Computed values

At the PBEsol level, Bi replacing Te (Bi_Te) (site 2 of 4) in Sb2Te3 (Immm, #71) (16.7% Bi doping) (remark: doubtful) shows a unit-cell edge length c of 22.63 Å.

According to PBE, In replacing Si (In_Si) in GeSi2N4 (I-42d, #122) (25% In doping) has a unit-cell edge length c of 6.901 Å, an average of the 4 shortest interatomic distances from the doping site of 2.045 Å and a change in cell volume per atom of 10.76 %.

According to PBEsol, H substituting for O in alpha-quartz SiO2 (P3121) (1 in 18) has a unit-cell edge length c of 5.395 Å, an average of the 2 shortest interatomic distances from the doping site of 1.865 Å and a change in cell volume per atom of 4.564 %.

According to PBEsol, Hf2GeSiO8 (I-4, #82) (remark: doubtful) has a unit-cell edge length c of 10.41 Å.

According to PBE+D3(BJ), CuSnO2 (P4mm, #99) (remark: doubtful) has a unit-cell edge length c of 4.035 Å.

At the PBEsol level, PdSeS (P21/c, #14) (remark: doubtful) shows a unit-cell edge length c of 7.395 Å.

According to PBEsol, Ta replacing Mo (Ta_Mo) in ReMoO6 (P4mm, #99) (1/4 substitution) (remark: doubtful) has a unit-cell edge length c of 3.841 Å and a change in cell volume per atom of 1.315 %.

According to PBE, Te replacing Sb (Te_Sb) (next to 1 Ga and 3 In) in InGa3AlSb5 (Cm, #8) (1/15 substitution) (remark: doubtful) has a unit-cell edge length c of 18.34 Å.

According to r2SCAN, N replacing O (N_O) (6-fold site) in Sr2ZrRuO6 (I4/m, #87) (16.7% N doping) (remark: doubtful) has a unit-cell edge length c of 8.239 Å.

At the r2SCAN level, tetragonal WO3 (P4/nmm, #129) (remark: doubtful) shows a unit-cell edge length c of 3.949 Å. In experiments on WO3 (P4/nmm), a = 5.25, c = 3.915 Å (α (tetragonal), phase stable 720 to 900 C).

According to PBE, Cs2H6SnO6 (R-3, #148) (remark: doubtful) has a unit-cell edge length c of 12.81 Å.

At the PBEsol level, Ge replacing Ga (Ge_Ga) in GaAl2 (P-3m1, #164) (1/9 substitution) (remark: doubtful) shows a unit-cell edge length c of 7.023 Å.

According to PBEsol, Zn replacing Ga (Zn_Ga) in ScGaSb2 (R-3m, #166) (25% Zn doping) (remark: doubtful) has a unit-cell edge length c of 22.27 Å.

At the r2SCAN level, Ni replacing Au (Ni_Au) in LiAuF6 (R-3, #148) (1/4 substitution) shows a unit-cell edge length c of 13.45 Å, an average of the 6 shortest interatomic distances from the doping site of 1.760 Å and a change in cell volume per atom of -2.548 %.